Computed values

Crystal	System	Functional	Remark	Effective correlation energy U [eV]
peroxide O-O dimer (self-trapped holes, defect charge +2) in amorphous In-Ga-O (3:1 In:Ga)	on atoms within a few Å of an O site at the top of the valence band, originally bonded to Ga at 1.90 Å, In at 2.13 Å, In at 2.18 Å	DFT-r2SCAN	a learned potential made the glass; not checked against measurements, and a related check on crystals missed; a single hole may be bound too weakly; one site in one model; includes a lasting rearrangement of the glass	-0.31